Calculated properties

Compound; Space group; Case; experiment; Method; Remark; Result
Cu2InAlS4; I-42m; -; -; HSE; -; theoretical electronic band gap 1.79 eV
Hf3 N1 Zr1; Pm-3m, no. 221; C_N center, on 1 of 8 sublattice sites; -; optB88-vdW; -; DOS within ~0.4 eV of EF 0.862 states/eV per atom
BaAu2GaAl; I-4m2; (100) surface, 8.9 Å film; -; WC; doubtful: it includes the strain energy of another functional's geometry; γ_surf 0.94 J m⁻²
Cs2AgCuO4; Amm2; -; -; LDA; doubtful: it includes the strain energy of another functional's geometry; formation energy from the elements -0.98 eV per atom
Co2 Fe2 Ni1(11-20) surface; R3m, no. 160; 6.2-Å-thick slab; -; r²SCAN; -; E_vac − EF 4.11 eV
As2 Ga6 P3 Sb1; Pm, no. 6; neutral Vac_Ga center (site 1 of 6), relative to the pure elements, supercell of 24 atoms; -; LDA; doubtful: it includes the strain energy of another functional's geometry; formation energy 3.66 eV
Ga2Al2PAs3; Pmm2; neutral As vacancy (site 2 of 2), 32-atom cell, from the pure elements; -; HSE; doubtful: it includes the strain energy of another functional's geometry; formation energy 4.37 eV
Ag1 Au3 Hg4 S3 Se1; P1, no. 1; -; -; GGA-PBEsol; -; "direction-averaged hole mass mh (harmonic mean) 0.227 m_0; excess enthalpy over a mechanical mixture of P-1 AgAu3Hg4S4 and P-1 AgAu3Hg4Se4 1.325 meV/atom"
Na3SbCo2O6; C2/m; (010) surface, 13.6 Å film; -; HSE; doubtful: it includes the strain energy of another functional's geometry; γ_surf 0.57 J m⁻²
anatase titanium dioxide(1 1 0) surface; -; 5.3-Å-thick slab; TiO2 (anatase, I41/amd): ionisation energy 7.3 eV (valence band maximum relative to vacuum); WC; -; ionisation energy 7.23 eV
γ-copper iodide(1 1 0) surface; F-43m, no. 216; 10.5-Å-thick slab; CuI (F-43m): ionisation energy 5.2 eV; BLYP; -; ionisation energy 4.46 eV
Zr6SiSb2; P-62m; (10-10) surface, 6.5 Å film; -; optPBE-vdW; -; DOS within ~0.2 eV of EF 1.113 states/eV per atom
ordered Hf3.5Zr0.5N3; Pm, no. 6; neutral Vac_N center (site 5 of 6), 28-atom supercell; -; r²SCAN-L; -; DOS within ~0.4 eV of EF 0.391 states/eV per atom
Hf2 Ni2 Sn1(1 0 0) surface; P42/mnm, no. 136; 10.5-Å-thick slab; -; r²SCAN; -; γ_surf 2.05 J m⁻²
Br1 Sb1 Sr2(1 0 1) surface; I41/amd, no. 141; 11.6-Å-thick slab; -; HSE12; -; theoretical electronic band gap 1.96 eV
La4 O12 Ti3; R-3, no. 148; Ag_Ti center (site 2 of 2), on 1 of 6 sublattice sites; -; GGA-PBEsol; -; "net spin magnetic moment per cell 1 μB; maximum atom-resolved spin moment 0.355 μB"